First-principles data

strontium orthostannate (Sr2SnO4) (#64), substitutional iridium on the tin site, 1 out of 4 | r²SCAN+rVV10 | substitutional energy 3.57 eV
Ti5Ru4Ga intermetallic (#123), substitutional tin on the gallium site, 1 out of 4 | PBEsol | substitutional energy 0.99 eV
potassium thallium oxide KTlO2 (#166), substitutional indium on the thallium site, 1 out of 13 | LDA (remark: doubtful: it includes the strain energy of another functional's geometry) | substitutional energy -2.23 eV
Heusler MnCo2Sn, substitutional iron on the cobalt site, 1 out of 16 | PBEsol | substitutional energy 0.44 eV
beryllium hafnium silicide BeHfSi (#194), substitutional tin on the silicon site, 1 out of 24 | PET-OMAD-S (machine-learned potential) | substitutional energy 1.94 eV
Ni3CuAl4 intermetallic (#47), substitutional germanium on the aluminum site (next to 8 Ni), 1 out of 16 | HSE06 | substitutional energy 1.10 eV
Cs3SO4F (#215), substitutional chlorine on the fluorine site, 1 out of 4 | r2SCAN | substitutional energy 1.98 eV
strontium molybdenum oxide Sr2MoO5 (#12), substitutional lead on the strontium site (6-fold site), 1 out of 8 | PBEsol | substitutional energy 3.48 eV
palmierite-type strontium orthovanadate, substitutional lutetium on the strontium site (10-fold site), 1 out of 6 | r2SCAN | substitutional energy 1.02 eV
titanium niobium tungsten nitride TiNbW4N6 (#25), substitutional carbon on the nitrogen site (site 1 of 4), 1 out of 12 | r2SCAN | substitutional energy 0.34 eV
BaCu2In intermetallic (#166), substitutional tin on the indium site, 1 out of 8 | BEEF-vdW (remark: doubtful: it includes the strain energy of another functional's geometry) | substitutional energy -0.40 eV
hafnium titanium palladium arsenide Hf2TiPd4As4 (#1), substitutional zirconium on the hafnium site (15-fold site), 1 out of 6 | revTPSS (remark: doubtful: it includes the strain energy of another functional's geometry) | substitutional energy -0.28 eV
CaTiGeO5 (C2/c), Ta substituting for Ti, 1 in 4 | HSE06 (remark: doubtful: it includes the strain energy of another functional's geometry) | substitutional energy 1.33 eV
lanthanum palladium silver silicide La2Pd4AgSi3 (#115), substitutional gold on the palladium site (site 2 of 3), 1 out of 16 | MS0 (remark: doubtful: it includes the strain energy of another functional's geometry) | substitutional energy 0.44 eV
MgMoIr2 intermetallic (#123), substitutional palladium on the iridium site, 1 out of 16 | PET-OMat-S (machine-learned potential) | substitutional energy 0.03 eV
magnesium manganese oxide MgMn2O8, substitutional rhenium on the manganese site in a sheet, 1 out of 6 | r2SCAN (remark: doubtful) | substitutional energy -3.02 eV
wolframite-type scandium tantalate, substitutional niobium on the tantalum site, 1 out of 4 | SCAN (remark: doubtful: it includes the strain energy of another functional's geometry) | substitutional energy 0.45 eV
Pt7NiSi8 (Pm), Ga substituting for Pt (site 7 of 7), 1 in 14 | r2SCAN | substitutional energy 3.04 eV
Si8C5Ge3 (#8), substitutional arsenic on the germanium site (site 1 of 3), 1 out of 6 | PBEsol (remark: doubtful: it relaxed to a cell whose proportions differ from the given one's by over 8%) | substitutional energy 0.08 eV
AuAgIn4 intermetallic (#123), substitutional cadmium on the silver site, 1 out of 4 | r²SCAN+SOC (remark: doubtful) | substitutional energy 0.23 eV
platinum gold antimonide Pt3AuSb8 (#148), substitutional tin on the antimony site (next to 1 Au, 2 Pt and 1 Sb), 1 out of 16 | PBEsol | substitutional energy -0.13 eV
Mg3Ag4Al intermetallic (#139), substitutional cadmium on the magnesium site (14-fold site), 1 out of 15 | HSE06 | substitutional energy 0.26 eV
L12 PdCu3 (#221), substitutional germanium on the copper site, 1 out of 24 | HSE06 (remark: doubtful: it includes the strain energy of another functional's geometry) | substitutional energy -1.03 eV
CoPtCu2 (P4mm), Pd substituting for Pt, 1 in 8 | r2SCAN | substitutional energy 0.25 eV